We ran PBEsol+D3(BJ) on C6H4Br2O2Te (Pc) and found that its harmonic mean of the directional hole effective masses is 2.103 m₀.